First-principles data

polar orthorhombic Hf<sub>0.5</sub>Zr<sub>0.5</sub>O<sub>2</sub> (space group 29) with cation-site Sc at 12.5% and compensating O vacancies on 3.12% of the O sublattice ((001) film at 0% biaxial strain, one quasi-random Hf14Zr14Sc4O62 cell, single domain, axis 1 the long one and 3 along the polarization as counted from fluorite) was studied in DFT-PBEsol (remark: not checked against measurements; functionals disagree widely), where its e33 equals -0.60 C/m2.
wurtzite GaN with Ca on 8.33% of the cation sites and Ta on 4.17% of the cation sites (stress-free, one quasi-random Ga42Ca4Ta2N48 cell, single domain) was studied in DFT-HSE06 (remark: not checked against measurements), where its e33 equals 0.96 C/m2, its e31 equals -0.40 C/m2, its e15 equals -0.28 C/m2 and its e31,f equals -0.73 C/m2.
polar orthorhombic (Pca21) Hf0.5Zr0.5O2 with Gd on 12.5% of the cation sites and compensating vacancies on 3.12% of the O sites ((111) film at -2% biaxial strain, one quasi-random Hf14Zr14Gd4O62 cell, single domain, axis 1 the long one and 3 along the polarization as counted from fluorite) was studied in r2SCAN+rVV10 (remark: not checked against measurements), where its e33 equals -1.19 C/m2, its e31 equals -0.43 C/m2, its e32 equals -1.17 C/m2, its e15 equals 0.13 C/m2 and its e24 equals 0.69 C/m2.
Within r2SCAN+rVV10, wurtzite AlN with Lu on 33.3% of the cation sites ((0001) film at -3% biaxial strain, one quasi-random Al32Lu16N48 cell, single domain) (remark: not checked against measurements) is found to have an e33 of 1.31 C/m2, an e31 of -0.75 C/m2, an e15 of -0.58 C/m2 and an e31,f of -1.35 C/m2.
wurtzite-type AlN with gallium substituted on 12.5% and yttrium on 12.5% of the cation sites (stress-free, one quasi-random Al36Ga6Y6N48 cell, single domain) was studied in DFT (LDA) (remark: not checked against measurements), where its e33 equals 1.79 C/m2, its e31 equals -0.72 C/m2, its e15 equals -0.43 C/m2 and its e31,f equals -1.47 C/m2.
polar orthorhombic HfO<sub>2</sub> (space group 29) with cation-site Ca at 3.12% and compensating O vacancies on 1.56% of the O sublattice ((001) film at -1% biaxial strain, one quasi-random Hf31CaO63 cell, single domain, axis 1 the long one and 3 along the polarization as counted from fluorite) was studied in r2SCAN+rVV10 (remark: not checked against measurements), where its e33 equals -1.03 C/m2, its e31 equals -0.97 C/m2, its e32 equals -1.43 C/m2, its e15 equals -0.09 C/m2 and its e24 equals 0.65 C/m2.
Within DFT (LDA), gadolinium-doped wurtzite GaN (8.33% of cation sites) (stress-free, one quasi-random Ga44Gd4N48 cell, single domain) (remark: not checked against measurements) is found to have an e33 of 1.09 C/m2, an e31 of -0.52 C/m2, an e15 of -0.33 C/m2 and an e31,f of -0.89 C/m2.
Within DFT-r2SCAN, wurtzite-type AlN with calcium substituted on 25% and silicon on 25% of the cation sites (stress-free, one quasi-random Al24Ca12Si12N48 cell, single domain) (remark: not checked against measurements; functionals disagree widely) is found to have an e33 of 0.70 C/m2.
Within DFT-r2SCAN, polar orthorhombic HfO<sub>2</sub> (space group 29) with cation-site Nd at 6.25% and compensating O vacancies on 1.56% of the O sublattice ((001) film at -2% biaxial strain, one quasi-random Hf30Nd2O63 cell, single domain, axis 1 the long one and 3 along the polarization as counted from fluorite) (remark: not checked against measurements) is found to have an e33 of -0.82 C/m2, an e31 of -1.02 C/m2, an e32 of -1.54 C/m2, an e15 of -0.08 C/m2 and an e24 of 0.74 C/m2.
boron-doped wurtzite GaN (12.5% of cation sites) (stress-free, one quasi-random Ga42B6N48 cell, single domain) was studied in r2SCAN+rVV10 (remark: not checked against measurements; functionals disagree widely), where its e33 equals 0.28 C/m2.
Within r2SCAN+rVV10, wurtzite Al0.67Sc0.33N with Be on 6.25% of the cation sites and compensating vacancies on 2.08% of the N sites (stress-free, one quasi-random Al29Sc16Be3N47 cell, single domain) (remark: not checked against measurements) is found to have an e33 of 2.56 C/m2, an e31 of -0.63 C/m2, an e15 of -0.26 C/m2 and an e31,f of -2.14 C/m2.
Within DFT (LDA), polar orthorhombic HfO<sub>2</sub> (space group 29) with cation-site In at 6.25% and compensating O vacancies on 1.56% of the O sublattice ((001) film at +2% biaxial strain, one quasi-random Hf30In2O63 cell, single domain, axis 1 the long one and 3 along the polarization as counted from fluorite) (remark: not checked against measurements) is found to have an e33 of -1.78 C/m2, an e31 of -2.05 C/m2, an e32 of -1.38 C/m2, an e15 of -0.32 C/m2 and an e24 of 0.52 C/m2.